Simulation summary

Task: estimate the PBEsol result for Sr2TiAlO6 in Fm-3m.
Answer: bulk modulus 173 GPa